Simulation summary

Formula  Space group  Case  Method  Remark  Result
hexagonal MnYC2  P63/mmc  (11-20) surface, 5.0 Å thick layer  HISS  doubtful: the cells may differ in a second way, such as a distortion that only some of them made, so their differences needn't come from the stated change  density of states within about 0.2 eV of the Fermi energy 0.169 states/eV per atom; spin polarization near the Fermi level -30.70 %
tetragonal CuRu2Ti3  P4/mmm  (110) surface, 8.6 Å thick layer  vdW-DF3-opt2  -  density of states within about 0.2 eV of the Fermi energy 0.965 states/eV per atom
trigonal CoFe5  P-3m1  (11-20) surface, 4.0 Å thick layer  vdW-DF2  -  density of states within about 0.2 eV of the Fermi energy 1.148 states/eV per atom; spin polarization near the Fermi level -38.69 %; largest local magnetic moment (spin contribution) 2.536 Bohr magnetons
Co2Fe6N  -  (101) film, roughly 8 angstroms thick, using the ordered phase's crystallographic axes  DFT-PBEsol  -  density of states within about 0.2 eV of the Fermi energy 0.997 states/eV per atom; spin polarization near the Fermi level -44.31 %; largest local magnetic moment (spin contribution) 2.369 Bohr magnetons
orthorhombic Fe2CsSe3  Cmcm  (110) surface, 7.4 Å thick layer  DFT-PBEsol  -  density of states within about 0.2 eV of the Fermi energy 0.639 states/eV per atom; spin polarization near the Fermi level -38.83 %; largest local magnetic moment (spin contribution) 0.451 Bohr magnetons
monoclinic Mo2V7  C2/m  (001) surface, 8.5 Å thick layer  SCAN+rVV10  -  density of states within about 0.2 eV of the Fermi energy 1.367 states/eV per atom
monoclinic In2SSeTe  Cm  sheet, thickness of 3 layers  rVV10  -  density of states within about 0.2 eV of the Fermi energy 0.170 states/eV per atom
hexagonal AlCu2Ca  P63/mmc  (10-10) surface, 3.6 Å thick layer  r²SCAN+D3(BJ)-ATM  -  density of states within about 0.2 eV of the Fermi energy 0.488 states/eV per atom
TaMoO4  Cmmm  (100) surface, 6.9 Å film  DFT-PBEsol  -  density of states within about 0.2 eV of the Fermi energy 0.734 states/eV per atom
V2SnPt2Se10  Cm  sheet, 2 layers  rVV10  -  density of states within about 0.2 eV of the Fermi energy 0.419 states/eV per atom; spin polarization near the Fermi level 53.90 %; largest local magnetic moment (spin contribution) 1.279 Bohr magnetons
orthorhombic V2HfP  Cmcm  -  DFT-PBEsol  -  density of states within about 0.2 eV of the Fermi energy 0.496 states/eV per atom; Hill-averaged shear modulus GH 114.7 GPa; Young's modulus (Voigt–Reuss–Hill average) 286.2 GPa; polycrystalline Poisson's ratio ν (Hill average) 0.247; speed of sound (longitudinal, polycrystalline) 6.196 km/s; aggregate shear-wave velocity VS 3.591 km/s
trigonal WNb3CN3  P3m1  (11-20) surface, 4.4 Å thick layer  DFT-PBEsol  -  density of states within about 0.2 eV of the Fermi energy 0.811 states/eV per atom
tetragonal CrW2  I4/mmm  (101) surface, 11.6 Å thick layer  HSEsol  -  density of states within about 0.2 eV of the Fermi energy 0.475 states/eV per atom
Mg4AgGa5  P4/mmm  -  DFT-r2SCAN  doubtful  density of states within about 0.2 eV of the Fermi energy 0.294 states/eV per atom
trigonal SnPd6Ca2  P-3m1  -  TM  -  density of states within about 0.2 eV of the Fermi energy 0.406 states/eV per atom
rhombohedral Sn4Cu2Ag  R-3m  -  DFT-PBEsol  doubtful  density of states within about 0.2 eV of the Fermi energy 0.414 states/eV per atom